First-principles data

pyrochlore Y2Ti2O7 (Fd-3m), (331) surface by DFT-r2SCAN -> surface energy 1.30 J/m²
B2ReTi2 (P4/mbm), (301) slab by DFT-r2SCAN -> surface energy 3.64 J/m²
Ag3GaIn8 (C2), (11-1) slab by DFT-PBEsol -> surface energy 0.63 J/m²
AgInSiSe4 (I-4), (101) surface by r2SCAN+rVV10 -> surface energy 0.54 J/m²
Fe3Si (Pm-3n), (321) surface by DFT-r2SCAN -> surface energy 2.25 J/m²
Al10F36MgNiTl2 (P3m1), (01-15) slab by DFT-r2SCAN -> surface energy 0.83 J/m²
Ag2SiTe3 (Cc), (110) slab by r2SCAN+rVV10 (remark: may be polar) -> surface energy 0.37 J/m²
Ca2Rh3Sb (R-3m), (01-12) slab by DFT-r2SCAN -> surface energy 1.27 J/m²
BCoW (Pnma), (013) slab, spin-restricted by DFT-r2SCAN -> surface energy 3.72 J/m²
Cd3Mg (Pm-3m), (111) slab by DFT-r2SCAN -> surface energy 0.46 J/m²
PtSiZn2 (I-42d), (321) slab by DFT-r2SCAN (remark: perhaps lowered by a distortion) -> surface energy 0.04 J/m²
O6Sb2Tl (P-31m), (0001) slab by r2SCAN+rVV10 (remark: perhaps lowered by a distortion) -> surface energy 0.25 J/m²
TmGeO (P63mc), (10-12) surface by DFT-r2SCAN (remark: may be polar) -> surface energy 1.22 J/m²
Cu2F3NaS2Si (P2), (001) slab by DFT-r2SCAN -> surface energy 0.08 J/m²
tetragonal dimolybdenum boride (I4/mcm), (321) slab by DFT-r2SCAN -> surface energy 3.27 J/m²
Al2HgTe4 (Pc), (101) slab by r2SCAN+rVV10 -> surface energy 0.47 J/m²
RbCuGeS3 (P4cc), (210) surface by DFT-r2SCAN -> surface energy 0.25 J/m²
Ni4H3 (Cmmm), (201) surface by DFT-r2SCAN -> surface energy 1.66 J/m²
strontium pyrotantalate (Sr2Ta2O7) (Fd-3m), (111) slab by DFT-r2SCAN -> surface energy 1.43 J/m²
AlN5P2Zn (Cm), (011) slab by DFT-r2SCAN (remark: may be polar) -> surface energy 1.73 J/m²
hafnium oxide (HfO2) (Pnma), (102) slab by DFT-r2SCAN -> surface energy 0.95 J/m²
LiIn2Ga4 (Fmmm), (331) surface by DFT-r2SCAN -> surface energy 0.54 J/m²
InNaPb2 (P4/mmm), (221) slab by DFT-r2SCAN -> surface energy 0.37 J/m²
Al3As4In (Pmn21), (120) slab by r2SCAN+rVV10 -> surface energy 0.82 J/m²
Au3S3Sb (R3c), (40-41) slab by DFT-r2SCAN (remark: may be polar) -> surface energy 0.43 J/m²
potassium magnesium phosphate (KMgPO4) (Pna21), (010) slab by DFT-r2SCAN -> surface energy 0.64 J/m²
HfGe2 (Fddd), (001) surface by DFT-r2SCAN -> surface energy 1.67 J/m²
copper(I) perrhenate (CuReO4) (I-4), (213) slab by r2SCAN+U -> surface energy 0.17 J/m²
B7BeZr4 (P-6m2), (10-11) slab by DFT-r2SCAN -> surface energy 3.44 J/m²
Co2Cu2Sb4Ti3 (R-3m), (0001) slab by DFT-r2SCAN -> surface energy 0.93 J/m²
HfZr (R-3m), (10-17) slab by r2SCAN+D4 -> surface energy 1.80 J/m²
Ga3Nb2Zn3 (Fmmm), (111) slab by DFT-r2SCAN -> surface energy 1.19 J/m²